Simulation summary

Q: What does r²SCAN+rVV10 give for Sc₅Te₄ [I4/m, No. 87]?
A: The DOS at the Fermi level is 0.69 per eV per atom.

Q: What does r²SCAN+rVV10 give for CuGaI₄ [I4̄, No. 82]?
A: The shear elastic modulus is 9.6 GPa, the Young's modulus E is 23.6 GPa, the lateral contraction ratio ν is 0.23, the density is 5.04 g/cm³, the B is 13.8 GPa and the elastic anisotropy (universal index) is 1.5.